Calculated properties

Task: estimate the r2SCAN result for a cadmium atom occupying a tin lattice site in antiperovskite Y3SnC (1 in 8).
Answer: electronic density of states near the Fermi level (within about 0.4 eV) 0.370 states/eV per atom